DFT results

PET-MAD-S 1.6 (machine-learned potential) run on ScNbH2 (space group Pmmm) finished: volume per atom = 11.6 A^3/atom